Calculated properties

Formula & Space group & System & Theory & Remark & Electron affinity [eV] & observed \\
\hline
Ga4AlN3P2 & C2, No. 5 & (100) surface, 3.8 Å film & optB88-vdW & - & 4.74 & - \\
BaAgP & P63/mmc, No. 194 & (11-20) surface, 8.9 Å film & HSE06 & - & 2.40 & - \\
Sn2GeSe3 & P3m1, No. 156 & (11-20) surface, 6.2 Å film & r2SCAN & - & 4.07 & - \\
strontium nitride fluoride & Fd-3m, No. 227 & (001) surface, 13.2 Å film & HSE06 & - & 1.24 & - \\
Hf4ZrS4Se6 & - & sheet & r2SCAN & - & 5.05 & - \\
KCrO2 & P63/mmc & (11-20) surface, 6.1 Å film & r2SCAN+rVV10 & not the ground state & 1.06 & - \\
AgCl & R3m & (11-20) surface, 8.4 Å film & HSE12 & - & 4.31 & AgCl (Fm-3m): electron affinity = 3 eV \\
InGa2B2Sb5 & R3m & (11-20) surface, 8.2 Å film & PBEsol & - & 4.35 & - \\
InAl4Sb5 & I-4m2 & (100) surface, 4.4 Å film & WC & - & 3.55 & - \\
BiSbSeTe2 & Cm, No. 8 & isolated sheet, 2 layers & LDA & doubtful & 5.37 & - \\
BaAgI3 & C2/m, No. 12 & (001) surface, 15.2 Å film & HSE06 & - & 2.24 & - \\
vanadyl phosphate & - & isolated sheet & LDA & - & 6.38 & - \\
CsInBiH & P3m1, No. 156 & (11-20) surface, 7.1 Å film & MVS & - & 2.36 & - \\
Mg2Cd3S5 & R-3m, No. 166 & (11-20) surface, 7.5 Å film & HSE06 & - & 4.09 & - \\
Mg2CdZnO4 & I-42m, No. 121 & (100) surface, 9.4 Å film & r2SCAN & - & 5.96 & - \\
Cu2HgGeS2Te2 & Fmm2, No. 42 & (110) surface, 5.8 Å film & SG4 & - & 4.90 & - \\
CaLaAsSe & R3m, No. 160 & (11-20) surface, 6.4 Å film & optB88-vdW & - & 3.36 & - \\
GaAl4P2As3 & Imm2 & (100) surface, 7.9 Å film & r2SCAN & - & 4.15 & - \\
FrLi2As & Pmmn & (010) surface, 17.6 Å film & r2SCAN & - & 1.80 & - \\
Ga5PSb4 & Imm2, No. 44 & (100) surface, 4.2 Å film & LDA & - & 4.12 & - \\
Li4SrBi2 & R-3m & (11-20) surface, 9.5 Å film & HSE12+SOC & - & 2.76 & - \\
Hf2RuPdBi2 & I-42d & (010) surface, 4.5 Å film & HSE06 & - & 3.60 & - \\
copper germanate & P21/c, No. 14 & (010) surface, 10.1 Å film & HSE06 & - & 4.90 & - \\
AgBi2S3Cl & P21/m & (010) surface, 9.9 Å film & HSE06@PBE & - & 3.85 & - \\
BaSiSe3 & C2/m, No. 12 & (001) surface, 16.0 Å film & r2SCAN & - & 2.47 & - \\
ScSiSe3 & - & isolated sheet & HSE06 & - & 4.61 & - \\
Ag3Cd2BiO6 & C2/m, No. 12 & (010) surface, 5.1 Å film & v2-sregTM & - & 4.79 & - \\
RbMgMnCl6 & C2, No. 5 & (100) surface, 13.0 Å film & HSEsol & - & 6.10 & - \\
SrYCuS3 & P21/m, No. 11 & (010) surface, 5.8 Å film & r2SCAN+D3(BJ) & - & 3.21 & - \\
PbSn4S5 & I4, No. 79 & (100) surface, 4.6 Å film & LDA & - & 4.31 & - \\
SnGe4Si & Cm & (010) surface, 4.1 Å film, hydrogen-capped & PBEsol & - & 3.10 & - \\
K2CdSnS4 & I-4 & (100) surface, 7.2 Å film & PBEsol & - & 3.89 & - \\